First-principles data

amorphous In-Ga-Zn oxide (In:Ga:Zn = 1:4:1), O atom (neighbours Ga at 1.86 Å (which has 4 O), Ga at 1.92 Å (5 O), In at 2.09 Å (5 O)), defect-free, quenched sample 2, 1 eV broadening, energy scale calibrated to ZnO's measured peak by r2SCAN with half a core hole (remark: such values missed their lab check; a learned potential made the glass) -> O K-edge absorption threshold (taken at a cross-section of 0.25 Mb) 532.48 eV, center of gravity of the O K-edge absorption from 528 to 548 eV 539.07 eV, O K-edge NEXAFS peak position (1st of 2) 536.7 eV, O K-edge absorption peak energy (2nd of 2 peaks) 538.2 eV